Calculated properties

We ran DFT-r2SCAN on BaAg4Al9 (I4/mcm, #140) and found that its color coordinate L* is 87, its CIE a* is -1, its colour coordinate b* is 1 and its C* (CIELAB color) is 2.